At the LDA level, NaLiSe (sodium lithium selenide) (space group P4/nmm) shows a bulk modulus of 36 GPa.
According to HSE06, intermetallic ScAuZnAl (space group F-43m) has a bulk modulus of 107 GPa.
At the PET-MAD-S 1.6 (machine-learned potential) level, YGaO3 (yttrium gallium oxide) (space group R32) shows a bulk modulus of 173 GPa.
At the MACE-MPA-0 (machine-learned potential) level, Y2B3C (space group Imm2) shows a bulk modulus of 178 GPa.
At the PBEsol level, intermetallic ScTiNi4 (space group F-43m) shows a bulk modulus of 180 GPa.
At the PBEsol level, BaCa2Zn3O3S3 (space group R3) shows a bulk modulus of 71 GPa.
At the HSE06 level, Os3As2 (space group P-3m1) shows a bulk modulus of 252 GPa.
According to r2SCAN+rVV10, Zr2S3Te (space group P3m1) has a bulk modulus of 33 GPa.
According to HSE06, intermetallic Ba2Ag3Ga (space group Pmm2) has a bulk modulus of 31 GPa.
According to PBEsol, intermetallic Zr3Cd3Cu2 (space group P-62m) has a bulk modulus of 105 GPa.
According to PBEsol, VNb2C2 (vanadium niobium carbide) (space group Immm) has a bulk modulus of 240 GPa.
At the PBEsol level, BeGa2Te3Se (space group P1) shows a bulk modulus of 40 GPa.
According to MACE-MPA-0 (machine-learned potential), Pt2Cl5F3 (space group Cm) has a bulk modulus of 25 GPa.
At the PET-MAD-S 1.6+D3(BJ) (machine-learned potential) level, Cd2Al2S2Se3 (space group P-3m1) shows a bulk modulus of 44 GPa.
According to PET-MAD-S 1.6 (machine-learned potential), SrCa2PbTe4 (strontium calcium lead telluride) (space group P2/m) has a bulk modulus of 40 GPa.
According to PBEsol, MoNi2P2 (space group P-3m1) has a bulk modulus of 214 GPa.
At the MACE-MPA-0 (machine-learned potential) level, SnHfSiGeO7 (space group P1) shows a bulk modulus of 105 GPa.
According to HSE06, intermetallic La2AgMg (space group Amm2) has a bulk modulus of 34 GPa.
According to PBEsol, Y2Fe2BC (space group Imma) has a bulk modulus of 85 GPa.
At the PET-OMat-S (machine-learned potential) level, intermetallic HfTa2W3 (space group P-3m1) shows a bulk modulus of 210 GPa.
According to PBEsol, NaPSe2 (space group R3m) has a bulk modulus of 49 GPa.
According to PBEsol, ZrNbSi (space group Ima2) has a bulk modulus of 165 GPa.
At the MACE-MPA-0 (machine-learned potential) level, LuInS2 (lutetium indium sulfide) (space group P6_3/mmc) shows a bulk modulus of 38 GPa.
According to HSE06, TiAlC2 (titanium aluminum carbide) (space group P4/mmm) has a bulk modulus of 235 GPa.